DFT results

crystal & symmetry & system & functional & remark & result \\
\hline
amorphous InGaZnO_x (In/Ga/Zn molar ratio 4/2/3) & - & O atom (bonded to 3 In and 1 Zn; 3.78 Å from the defect) at interstitial H (charge +1; as a hydroxyl; nearest metals Zn at 2.5 Å, In at 2.6 Å, In at 2.9 Å, In at 3.1 Å and Ga at 3.2 Å) & r²SCAN & not checked against measurements; a learned potential made the glass; without the cell's charged background, about 0.2 eV higher per unit of positive charge; with the core hole its sign may differ & initial-state contribution to the O 1s binding energy shift from the average over O atoms in the defect-free film 0.44 eV; defect-induced initial-state shift in the O 1s binding energy of the same atom -0.07 eV \\
hydroxyl-covered (0001) face of alpha-Al$_2$O$_3$ bearing 15.3 bridged OH groups per square nanometre & - & Cl atom (in ClH2Si; bonded to Si; accepting an H bond from O) of the adsorbed product of the step O-H* + SiH2Cl2 → O-SiH2Cl* + HCl, at a coverage of 0.73/nm² & PBEsol ΔSCF on r²SCAN+rVV10 geometries & not checked against measurements; the product may have lower forms & E$_B$(Cl 2p3/2) − E$_B$(Cl 2p3/2, Cl bonded to Si in SiH$_2$Cl$_2$ gas) -2.19 eV \\
gaseous AlMe2Et & - & - & PBE0-D3(BJ) & - & r$_{min}$(Al–C), centre to ligand 1.958 angstrom; longest Al-C bond length, centre to ligand 1.965 angstrom; intrinsic atomic orbital partial charge on the central aluminum 1.17 e; q$_{Bader}$(Al), central atom 2.29 e \\
surface reaction RuH(PF$_2$)(PF$_3$)_ads → Ru(PF$_2$)(PF$_3$)_ads + H_ads on single-crystal Ru(0001) & - & - & harmonic transition-state theory on r²SCAN+rVV10//rev-vdW-DF2 & the same calculation in rev-vdW-DF2 missed its lab check on barriers & 200 °C forward rate constant, log10(k/s⁻¹) 11.3; 300 °C forward rate constant, log10(k/s⁻¹) 11.7; 400 °C forward rate constant, log10(k/s⁻¹) 11.9; common logarithm of the rate constant of the back reaction in s⁻¹ per site, at 300 °C and unit coverages 8.7 \\
HCOOH adsorbed on α-cristobalite SiO2(101) with 2.4 OSiMe3 and 2.4 OH per nm² & - & coverage 0.61 per nm², reacted: C2H5O2 (with CH3 from the surface, on Si) & RPBE-D3//r²SCAN+rVV10 & not checked against measurements; one of several forms of this termination; other products may be lower & reactive chemisorption energy, gas-phase reference (negative = exothermic) -1.11 eV \\
PtI* dissociation into Pt* + I* over Si-terminated PtSi(011) (axis order b < a < c) & - & - & rev-vdW-DF2 & this method missed its lab check & activation energy from the adsorbed reactant 0.22 eV \\
an isolated pair of neutral S and Co atoms & - & lowest electronic state found, relative to the separate atoms & scalar-relativistic r²SCAN & not checked against measurements & E$_{int}$ at R = 0.2 Å 8243.2 eV; E$_{int}$ at R = 0.25 Å 5185.9 eV; E$_{int}$ at R = 0.3 Å 3389.0 eV; E$_{int}$ at R = 0.35 Å 2291.7 eV; E$_{int}$ at R = 0.4 Å 1590.6 eV; E$_{int}$ at R = 0.45 Å 1135.4 eV \\
Rh$_2$Si(012) surface & Pnma & outer planes as cut: Si/Rh/Rh/Rh2 at depths of 0.0/0.2/0.3/0.9 Å, axes: 5.5 × 3.9 × 7.4 Å & r²SCAN+rVV10//rev-vdW-DF2 & not checked against measurements & γ$_{surf}$ 2.62 J/m2 \\
amorphous In-Ga-Zn oxide (In:Ga:Zn = 10:1:1) & - & O atom (bonded to 4 In; 2.90 Å from the defect) at interstitial H (charge -1; as a hydroxyl; nearest metals Zn at 2.5 Å, In at 2.6 Å, In at 2.7 Å, In at 3.4 Å and In at 3.6 Å) & LAK on r²SCAN geometries & such values missed their lab check; a learned potential made the glass; it may ionize in a larger cell; metals trap two of the electrons, and in HSE06 such forms are almost never as stable as charge +1; includes a lasting rearrangement of the glass & electric quadrupole coupling constant C_Q of the O-17 nucleus 1.37 MHz \\
amorphous In-Zn oxide (In:Zn = 1:5) & - & In atom (bonded to 5 O; to 6 O without the defect; 2.58 Å from the defect) at an O vacancy (charge +2; the missing O was bonded to 3 In and 2 Zn; nearest metals In at 2.5 Å, In at 2.5 Å, Zn at 2.5 Å, In at 2.6 Å and Zn at 2.7 Å) & HSE06 on r²SCAN geometries & such values missed their lab check, which had only other elements; a learned potential made the glass & quadrupole coupling constant C_Q of ¹¹⁵In 159 MHz \\
MoSi$_2$ & I4/mmm & free-standing 1.13 nm thick (110) film, slab of 5 atomic layers, ordered H adlayer (5.6 atoms/nm²) on the top surface, 300 K, transport along [1$\bar{1}$$\bar{1}$] & r²SCAN & not checked against measurements & Sharvin conductance per unit width 4.19 G₀/nm; conductance per unit cross-section in the ballistic limit 0.286 ×10¹⁵ S/m²; Sharvin conductance per unit area relative to the bulk value 2.12; fraction of bulk conductivity at the same constant scattering time 1.52; ballistic conductance relative to the clean film along the same crystal direction 0.912 \\
a free-standing (101) film of 6 cation layers cut from tetragonal (P42/nmc) ZrO2 & - & indexed on a 3.6 × 3.6 × 5.2 Å cell, bare, doped with 1 Ge for Zr per 45 Å² cell, dopants in the second cation layer & LDA on r²SCAN+rVV10 geometries & the same calculation in r2SCAN+rVV10 missed its lab check & segregation energy from the film's middle (negative if favorable) -0.053 eV per Ge \\
tetragonal Hf$_{0.5}$Zr$_{0.5}$O$_2$:Ce (P42/nmc, Ce at 6.25% of cations) & - & epitaxial constraint: polar phase (111), biaxial strain +2%, orientation of lowest energy for this phase, 1 SQS, Hf$_{15}$Zr$_{15}$Ce$_2$O$_{64}$ & r²SCAN+rVV10 & not checked against measurements; the tetragonal cell is distorted, and is tetragonal only on average & computed band gap E$_g$ (counting any defect levels) 2.48 eV \\
gaseous SnMe2(vinyl) & - & name: dimethyl(vinyl)tin & binary-encounter-Bethe (BEB) theory on Hartree-Fock orbitals with an ωB97M-V threshold & not checked against measurements & 8 eV total electron ionisation (EI) cross-section 0.189 Å²; 10 eV total electron ionisation (EI) cross-section 0.618 Å²; 12 eV total electron ionisation (EI) cross-section 1.53 Å²; 15 eV total electron ionisation (EI) cross-section 3.12 Å²; 20 eV total electron ionisation (EI) cross-section 6.62 Å²; 30 eV total electron ionisation (EI) cross-section 11.3 Å² \\
pristine (100) surface of TiN & - & MoOCl4 adsorbed on a full inhibitor layer of acetic acid (bound by AcOH → C2H3O2* + ½ H2; 5.6 per nm²), less one molecule per cell,, 1.78 nm² of surface per supercell & transition-state theory on optB88-vdW//r²SCAN+rVV10 & not checked against measurements; with estimated vibrations & Arrhenius activation energy of molecular desorption at 400 °C 3.46 eV; log10 of the rate coefficient for molecular desorption in s⁻¹ at 250 °C -14.5; log10 of the rate coefficient for molecular desorption in s⁻¹ at 400 °C -7.0; log10 of the rate coefficient for molecular desorption in s⁻¹ at 550 °C -2.3 \\
amorphous InGaZnO_x (In/Ga/Zn molar ratio 1/3/2) & - & O atom (bonded to 1 In, 1 Ga and 1 Zn; 3.77 Å from the defect) at an O vacancy (charge 0; the missing O was bonded to 2 In, 1 Ga and 1 Zn; nearest metals In at 1.8 Å, In at 1.9 Å, Ga at 2.2 Å, Zn at 2.5 Å and Ga at 3.6 Å) & LAK on r²SCAN geometries & such values missed their lab check; a learned potential made the glass & electric quadrupole coupling constant C_Q of the O-17 nucleus 4.90 MHz \\
bare TiSi$_2$ (C54) (001) & - & full inhibitor layer of acetic acid (bound by AcOH → C2H3O2* + H*), A = 1.57 nm², θ = 3.2 molecules nm⁻² & r²SCAN+rVV10 & the slab has a lower form & workfunction 3.73 eV \\
NiAl & Pm-3m & P trapped at a vacancy of Ni & r²SCAN+rVV10 on rescaled r²SCAN geometries & not checked against measurements & base-10 logarithm of the number of vacancies per host atom needed to bind half of the phosphorus atoms at 100 °C -43.9; base-10 logarithm of the number of vacancies per host atom needed to bind half of the phosphorus atoms at 400 °C -24.2; base-10 logarithm of the number of vacancies per host atom needed to bind half of the phosphorus atoms at 800 °C -15.0 \\
amorphous InGaZnO4 & - & O atom (bonded to 2 Ga; to 1 In and 2 Ga without the defect; 2.68 Å from the defect) at an O vacancy holding one H (charge -1; as H on metal; the missing O was bonded to 2 In, 1 Ga and 1 Zn; nearest metals Zn at 1.6 Å, Ga at 2.2 Å, In at 2.4 Å, Ga at 3.1 Å and In at 3.3 Å) & LAK on r²SCAN geometries & such values missed their lab check; a learned potential made the glass; metals trap two of the electrons, and in HSE06 such forms are almost never as stable as charge +1; the sign means little, as η is near 1 & electric quadrupole coupling constant C_Q of the O-17 nucleus -4.38 MHz \\
the gas-phase reaction Co(MeCp)(CO)2 + NH3 → Co(NH2)(CO)2 + MeCpH & - & - & transition-state theory on PBE0-D3(BJ) & not checked against measurements; the saddle lies below the separated products; a ground state's spin is unsure; the products need a change of spin; the barrier from the reactants' complex may be much higher & log10 of the reaction frequency per molecule (s⁻¹) in 100 Pa of co-reactant at 200 °C -16.9; log10 of the reaction frequency per molecule (s⁻¹) in 100 Pa of co-reactant at 300 °C -13.5; log10 of the reaction frequency per molecule (s⁻¹) in 100 Pa of co-reactant at 400 °C -11.2 \\
PF$_3$-covered Al/Ir-terminated IrAl(110) & - & slab area 1.02 × 10⁻¹⁴ cm² per cell & optB88-vdW//rev-vdW-DF2 & not checked against measurements; a forced packing, past saturation & average E$_{ads}$ at 6.8 adsorbates/nm², negative for exothermic adsorption -0.88 eV; average E$_{ads}$ at 7.8 adsorbates/nm², negative for exothermic adsorption -0.13 eV \\
amorphous In-Ga oxide (In:Ga = 1:5) & - & Ga atom (bonded to 5 O at 1.90 to 1.98 Å), defect-free, quenched sample 2 & HSE06 on r²SCAN geometries & such values missed their lab check; a learned potential made the glass & ⁷¹Ga quadrupolar coupling constant C_Q 23.5 MHz \\
pristine CoSi$_2$(111) terminated by a complete Si–Co–Si triple layer & - & F atom (bonded to Si of the surface) of reacted CF (split into C (on Si) and F (on Si)), at a coverage of 0.91/nm² & r²SCAN+rVV10 & other products may be lower & fluorine–silicon bond distance to the surface 1.60 angstrom; height above the topmost non-hydrogen atom of the adsorbate-free surface 1.9 angstrom \\
gaseous CrOF4⁺ & - & doublet, rearranged, cation of: tetrafluorooxochromium & ωB97X-D3(BJ) & - & distance between Cr and O 1.934 angstrom; Cr-F distance (min.) 1.662 angstrom \\